Within r2SCAN+rVV10, ordered SiTe1.5S0.5 (space group Cm, no. 8) is found to have a mean atomic volume of 32.9 Å3/atom.
BaPb2Cl6 (space group P-31m, no. 162) was studied in r2SCAN+rVV10, where its mean atomic volume equals 34.0 Å3/atom.
Within r2SCAN+rVV10, Cs3Cu2CdCl9 (space group P-3m1) is found to have a mean atomic volume of 25.1 Å3/atom.
Within r2SCAN+U, CoMnIO6 (space group P-31c, no. 163) is found to have a mean atomic volume of 11.0 Å3/atom.
Within r2SCAN+U, Cd3Mn5Cl16 (space group Cm, no. 8) is found to have a mean atomic volume of 24.3 Å3/atom.
Sc6Mo7 (space group R-3m) was studied in DFT-r2SCAN, where its mean atomic volume equals 19.0 Å3/atom.
Within r2SCAN+rVV10, C15H15I2NO4S2 (space group P-1, no. 2) is found to have a mean atomic volume of 11.1 Å3/atom.
Pd8AgAl2 (space group Immm, no. 71) was studied in DFT-r2SCAN, where its mean atomic volume equals 15.2 Å3/atom.
VCr2Ru (space group F-43m, no. 216) was studied in DFT-r2SCAN, where its mean atomic volume equals 13.3 Å3/atom.
Within DFT-r2SCAN, Cs2AuF6 (space group I4/mmm) is found to have a mean atomic volume of 20.8 Å3/atom.
Within DFT-r2SCAN, Ni5Pt6In (space group P2/m, no. 10) is found to have a mean atomic volume of 13.9 Å3/atom.
C18H15BrO3 (space group P-1, no. 2) was studied in r2SCAN+rVV10, where its mean atomic volume equals 9.6 Å3/atom.
Ba3CaMo2O9 (space group C2, no. 5) was studied in r2SCAN+U, where its mean atomic volume equals 14.5 Å3/atom.
Within r2SCAN+U+rVV10, NiH2I2 (space group C2/m, no. 12) is found to have a mean atomic volume of 24.1 Å3/atom.
Within DFT-r2SCAN, MnPd4Au4 (space group I4/mmm) is found to have a mean atomic volume of 16.0 Å3/atom.
Within DFT-r2SCAN, TaNiPt6 (space group Fmmm) is found to have a mean atomic volume of 15.0 Å3/atom.
Within r2SCAN+rVV10, BaHfAs2 (space group P6_3/mmc, no. 194) is found to have a mean atomic volume of 26.0 Å3/atom.
Within r2SCAN+rVV10, La5BiAs4 (space group I4/mmm, no. 139) is found to have a mean atomic volume of 30.8 Å3/atom.
ZrRu4Zn2Ge (space group P4/mmm, no. 123) was studied in DFT-r2SCAN, where its mean atomic volume equals 14.4 Å3/atom.
Hf5ZnIn3 (space group P6_3/mcm, no. 193) was studied in DFT-r2SCAN, where its mean atomic volume equals 20.9 Å3/atom.
Within r2SCAN+rVV10, CsSc2Cl7 (space group P2_1/m, no. 11) is found to have a mean atomic volume of 27.6 Å3/atom.
CsLi2BrCl2 (space group Cmcm, no. 63) was studied in r2SCAN+rVV10, where its mean atomic volume equals 27.1 Å3/atom.
Within DFT-r2SCAN, Mg3Cu8In (space group P3m1, no. 156) is found to have a mean atomic volume of 14.1 Å3/atom.
Within DFT-r2SCAN, La2MgZn4Si3 (space group P-4m2, no. 115) is found to have a mean atomic volume of 19.2 Å3/atom.